First-principles data

PBE0-D3(BJ)//ωB97X-D3(BJ) gives the Nb(OH)₃ + OH dissociation channel of the isolated Nb(OH)₄ molecule (remark: not checked against measurements; a ground state's spin is unsure) a ΔE_diss(0 K) of 4.57 eV. PBE0-D3(BJ)//ωB97X-D3(BJ) predicts that the gas-phase dissociation AlHMe2 → AlHMe + CH3 (remark: not checked against measurements) has a ΔE_diss(0 K) of 3.38 eV. B2GP-PLYP-D3(BJ)//ωB97X-D3(BJ) predicts that the gas-phase dissociation WO2I → WOI + O (remark: not checked against measurements) has a ΔE_diss(0 K) of 7.33 eV. ωB97M-V//ωB97X-D3(BJ) gives the Ni(CO)(PH₃) + CO dissociation channel of the isolated Ni(CO)₂(PH₃) molecule (remark: not checked against measurements) a ΔE_diss(0 K) of 1.36 eV. CCSD(T)//ωB97X-D3(BJ) gives the gas-phase dissociation Al(OiPr)2 → Al(OiPr) + OiPr (remark: not checked against measurements) a ΔE_diss(0 K) of 2.84 eV. CCSD(T)//ωB97X-D3(BJ) predicts that the AlCl₂ + SiCl₃ dissociation channel of the isolated Al(SiCl₃)Cl₂ molecule (remark: not checked against measurements) has a ΔE_diss(0 K) of 3.06 eV. r2SCAN-D4//ωB97X-D3(BJ) gives the reaction Ta(CF₃)Cl₄(g) → Ta(CF₃)Cl₃(g) + Cl(g) (remark: not checked against measurements) a ΔE_diss(0 K) of 3.89 eV. PBE0-D3(BJ)//ωB97X-D3(BJ) gives the gas-phase dissociation SiMe3(SMe) → SiMe3 + SMe (remark: not checked against measurements) a ΔE_diss(0 K) of 3.73 eV. PBE0-D3(BJ)//ωB97X-D3(BJ) gives the gas-phase dissociation SiClI → SiI + Cl (remark: not checked against measurements) a ΔE_diss(0 K) of 4.26 eV. PBE0-D3(BJ)//ωB97X-D3(BJ) predicts that the reaction CoOF(g) → CoO(g) + F(g) (remark: not checked against measurements) has a ΔE_diss(0 K) of 5.02 eV. B2GP-PLYP-D3(BJ)//ωB97X-D3(BJ) predicts that the reaction SiCl₂Br(g) → SiClBr(g) + Cl(g) (remark: not checked against measurements) has a ΔE_diss(0 K) of 2.85 eV. CCSD(T)//ωB97X-D3(BJ) predicts that the gas-phase dissociation SiMe3(NMe2) → SiMe3 + NMe2 (remark: not checked against measurements) has a ΔE_diss(0 K) of 4.12 eV.